DFT results

We ran r2SCAN on a Zn atom (bonded to 5 O at 1.97 to 2.12 Å) in a-InGaZnO (In:Ga:Zn = 1:4:1) (defect-free, quenched sample 2) (remark: such values missed their lab check; a learned potential made the glass) and found that its ⁶⁷Zn quadrupolar coupling constant C_Q is 14.6 MHz and its EFG tensor asymmetry is 0.64.

We ran B3LYP-D4/C-PCM on the second transition state in the aqueous cleavage of the B-O bond of B(OH)F-OSi(OH)3 (a cluster model of borosilicate glass) by OH⁻ (3 further explicit waters, etchant at 1 mol/L, associative path; at this point: B-O breaks) and found that its B–O(leaving group) distance is 2.285 angstrom and its modulus of the imaginary frequency ω_i is 131 cm-1.

We ran rev-vdW-DF2 on r²SCAN+rVV10 geometries on the reaction Si-H + CH3OH → Si-OCH3 + H2 of one molecule with one Si-H bond in a-SiCN:H with 39 at.% H (modeled as Si36N22C28H54) (lowest found in a search over such bonds) (remark: the same calculation in r2SCAN+rVV10 missed its lab check on reaction energies; the glass is a bond-switching model) and found that its ΔE_rxn (vs. free molecule + empty glass, by-product removed to the gas phase, negative = favourable) is -1.21 eV.

When a ferroelectric Pca2_1 Hf0.5Zr0.5O2(001) film sandwiched between Ti-terminated TiN(111) electrodes under short-circuit conditions (8 cation planes thick, ordered alloy, rock-salt TiN strained to fit the film, abrupt single-domain model, polarization counted from cubic fluorite, with 1/2 N added for each outermost cation at its top interface, at the bottom electrode) is calculated with r²SCAN+rVV10 (remark: this method missed its lab check; a band edge is near the Fermi level in r2SCAN+rVV10, so carriers may spill into the film; includes any change in the interface's bonding), the change in the interfacial barrier E_C − E_F on ferroelectric switching (P away from minus toward the electrode) is 0.34 eV, the change in electron Schottky barrier height on polarization reversal, scaled to a thick film (P away from minus toward the electrode) is 0.41 eV and the screening length λ_eff is 0.033 angstrom.

When grain-boundary N in fcc Cu, S11 (113)[1-10] symmetric tilt boundary (one solute atom per 0.85 nm²) is calculated with PBEsol (remark: the same calculation in r2SCAN missed its lab check), the solute trapping energy at the most stable trap site relative to an interstitial site in bulk Cu, negative if trapped is -0.63 eV.

When the reaction AlHMe2 → AlMe2* + H* (dissociative adsorption) on bare Rh(111) (0.99 nm² cell) is calculated with rev-vdW-DF2//r²SCAN+rVV10 (remark: r2SCAN+rVV10 missed its lab check on barriers; a higher saddle may lie on the way; its electronic state is in doubt; r2SCAN+rVV10's magnetism here may be an artefact; the saddle covers only a later part of the step), the forward barrier from the beginning of the reaction path is 0.03 eV and the transition-state energy relative to the separated reactants is -2.98 eV.

We ran r2SCAN on interstitial K in monoclinic HfO2 (P21/c) (in the lowest form on its migration path) (remark: a rival form or path lies close; not checked against measurements) and found that its relaxation volume in charge state +1 with the Fermi level at the valence band maximum is 14.7 Å^3 and its trace of the relaxation volume tensor for q = +1, E_F at the CBM is 15.5 Å^3.

We ran ωB97M-V//PBE0-D3(BJ) on the gas-phase reaction W(CO)5(NH3) → W(CO)4(NH3) + CO (remark: this method missed its lab check) and found that its BDE_298 is 166.3 kJ/mol, its reaction Gibbs energy, Δ_rG, at T = 298 K and p = 1 bar is 113 kJ/mol, its reaction Gibbs energy, Δ_rG, at T = 500 K and p = 1 bar is 76 kJ/mol and its reaction Gibbs energy, Δ_rG, at T = 700 K and p = 1 bar is 40 kJ/mol.

We ran ωB97M-V//ωB97X-D3(BJ) on the reaction NiCl2(AsH3)(g) + e⁻ → NiCl2(g) + AsH3⁺(g) + 2e⁻ (remark: not checked against measurements) and found that its thermochemical threshold at 0 K is 10.32 eV.

We ran ωB97X-D3(BJ) on In(CH3)3 + CH3 → In(CH2)(CH3)2 + CH4 (abstraction, gas phase) and found that its reaction entropy ΔS_r (298 K, 1 bar) is -3.5 J/(mol K) and its zero-point energy difference (products minus reactants) is 6.4 kJ/mol.

We ran HISS on a germanium interstitial defect (Ge_i) in diamond cubic elemental silicon (Fd-3m) (net spin 1 μB at charge +1 and 0 μB at charge 0, in a metastable form at charge +1) (remark: one charge is never the lowest (negative U); such values missed their lab check) and found that its vertical optical emission energy, conduction band to defect, charge +1 before capture is 0.57 eV, its Franck-Condon photoionization energy for electron release from charge 0 is 1.18 eV, its vertical emission energy for recombination of a valence band hole with the defect in charge state 0 is 0.24 eV and its vertical photoionization energy for hole emission from charge state +1 is 0.84 eV.

We ran r²SCAN+rVV10 with PBEsol's Born charges and ε∞ on perovskite SrTiO3 with 3 Ba for Sr in 4 formula units (lowest arrangement found, (001) film at 0% biaxial strain, space group Pm, pseudocubic axes a ≤ b, single domain at 0 K and fixed strain) (remark: this method missed its lab check; functionals disagree over twofold along one direction; for one orientation of the dopants; the cell is polar, so this may be a frozen ferroelectric's response; omits the quantum motion that keeps real SrTiO3 non-polar) and found that its mean static relative permittivity is 70.3, its zero-frequency dielectric constant for E ⊥ film plane is 70.4, its zero-frequency relative permittivity along a is 70.3, its zero-frequency dielectric constant for E ∥ b is 70.3 and its static dielectric tensor component ε_cc is 70.3.

When Sc-doped m-HfO2 (P21/c), 6.25 cat% Sc, with 1.56% compensating O vacancies (clamped to the polar phase's (001) plane at +3% biaxial strain, in its own lowest orientation, one quasi-random Hf30Sc2O63 cell) is calculated with r²SCAN+rVV10, the density (ρ) is 9.619 g/cm^3 and the effective frequency of the polar phonons is 337 cm-1.

We ran ωB97M-V//ωB97X-D3(BJ) on the gas-phase DEA reaction CoCl2(NH3) + e⁻ → CoCl(NH3) + Cl⁻ (remark: not checked against measurements) and found that its thermochemical threshold at 0 K is 0.03 eV.

We ran r2SCAN on the 12 In atoms in a-InGaZnO (In:Ga:Zn = 1:3:2) (defect-free, quenched sample 3) (remark: such values missed their lab check, which had only other elements; a learned potential made the glass) and found that its average absolute nuclear quadrupole coupling constant C_Q of ¹¹⁵In across all sites is 176 MHz, its ⟨abs(C_Q)⟩ of ¹¹⁵In over the 6 sites with 5 In–O bonds each is 195 MHz and its ⟨abs(C_Q)⟩ of ¹¹⁵In over the 6 sites with 6 In–O bonds each is 158 MHz.

When wurtzite AlN co-doped with Zn (16.7% of cation sites) and Ti (16.7% of cation sites) ((0001) film at -2% biaxial strain, one quasi-random Al32Zn8Ti8N48 cell, single domain) is calculated with r2SCAN (remark: not checked against measurements), the stiffness matrix element C11 is 366 GPa, the stiffness matrix element C12 is 163 GPa, the stiffness matrix element C13 is 125 GPa, the stiffness matrix element C33 is 353 GPa and the stiffness matrix element C44 is 88 GPa.

We ran HSE06 (relaxed in HSE06) on O interstitial in amorphous In-Zn-O (In:Zn = 1:3) (at a site where it rests at charge 0 as a peroxide ion, with O bonded to Zn at 1.98 Å, Zn at 2.04 Å, Zn at 2.42 Å, and O bonded to Zn at 1.98 Å, Zn at 2.04 Å) (remark: a learned potential made the glass; not checked against measurements, and a related check on crystals missed; the RPA puts such levels lower in energy; one site in one model) and found that its charge-state transition level (0/2−) under the CBM is 0.38 eV.

We ran scalar-relativistic r²SCAN on an isolated pair of neutral Sn and Lu atoms (lowest electronic state found, positive if the Lu end is positive) and found that its dipole moment at R = 2.6 Å is 2.54 D.

We ran B2GP-PLYP-D3(BJ)//ωB97X-D3(BJ) on the gas-phase ion-pair formation e⁻ + GaCl(NEt2) → Ga(NEt2)⁺ + Cl⁻ + e⁻ (remark: not checked against measurements) and found that its thermochemical threshold at 0 K is 6.22 eV.

We ran rev-vdW-DF2 on r²SCAN+rVV10 geometries on the reaction Si-N + H2O → Si-OH + H-N of one molecule with one Si-N bond in amorphous Si44N62H26 (a model of SiN:H at 20 at.% H concentration) (at one 1.79 Å bond picked for a low transition state and for a low product, with the attacked Si bonded to 1 H and 3 N, and the leaving N to 1 H and 2 Si at angles of 109° and 136° to the bond) (remark: barely checked against measurements; the glass is a bond-switching model; probably about 0.2 eV too low, to judge by coupled cluster on molecules; includes a lasting rearrangement of the glass) and found that its energy of the transition state with respect to the separated reactants (free molecule and glass) is 0.08 eV.

When a surface Si atom (bonded to 4 Ni and Si, and to O of the adsorbate; 0.1 Å above the adsorbate-free surface's top heavy atom) beside intact adsorbed acetic acid on clean NiSi(010) (Pnma setting, b the shortest axis) (coverage 0.89 per nm²) is calculated with r²SCAN+rVV10 (remark: the thin slab distorts; the surface is metastable, as it has a lower form; at best metastable, as a reacted form is lower), the min. Si-Ni bond distance is 2.28 angstrom, the longest Si–Ni bond length is 2.40 angstrom, the r(Si-Si) is 2.48 angstrom and the Si–O(ads) bond length is 1.68 angstrom.

We ran r²SCAN+rVV10 on RuCp2 adsorbed on bare α-Al2O3(0001) (coverage 0.73 per nm², intact) and found that its length of the shortest adsorbate-to-surface Ru-Al bond is 2.88 angstrom, its largest-magnitude change in Ru-C bond length on adsorption (signed) is 0.044 angstrom and its maximum change in C–C bond length upon adsorption is 0.014 angstrom.

When the N(CH3)2(ads) layer on MoSi2(110) (tetragonal phase, Mo/Si-term.) (1.25 nm² cell) is calculated with rev-vdW-DF2 (remark: not checked against measurements; the surface itself rearranges; a forced packing, past saturation), the average formation energy per adsorbate at a coverage of 7.2 nm⁻², relative to gas-phase CH4, NH3 and H2 is 2.55 eV.

When the asymmetric 44.4° grain boundary (1 -11 5)/(-1 -1 1) (Σ21) in fcc Ir is calculated with PBEsol + Landauer transport (remark: the same calculation in r2SCAN missed its lab check), the resistance-area product is 0.612 fΩ m², the ⟨R⟩ for electrons impinging from the (1 -11 5) grain is 56.7 %, the ⟨R⟩ for electrons impinging from the (-1 -1 1) grain is 53.1 % and the Landauer conductance divided by cross-sectional area is 0.8961 ×10¹⁵ S/m².